Simulation summary

Br$_{6}$H$_{8}$HfN$_{2}$ (Fm$\bar{3}$m, No. 225), element: N, hole: whole by r²SCAN -> distance of the first peak above the first inflection 0.4 eV
β-O$_{5}$PV, element: O, hole: whole by r²SCAN -> distance of the first peak above the first inflection 0.4 eV
Cu$_{3}$O$_{4}$Si (I$\bar{4}$2m, No. 121) by r²SCAN -> distance of the first peak above the first inflection 6.3 eV
Cu$_{2}$O$_{4}$S (Fddd, No. 70), element: O, hole: whole by r²SCAN -> distance of the first peak above the first inflection 2.8 eV